- epsilon-InSe (P-6m2), Fe substituting for Se (site 1 of 2), 6.25% Fe: r2SCAN+rVV10 a 4.018 angstrom, unit-cell parameter c 16.28 angstrom, doped-site bond distance d_avg, averaged over the 3 nearest neighbours 2.779 angstrom, relative change in volume per atom -3.344 %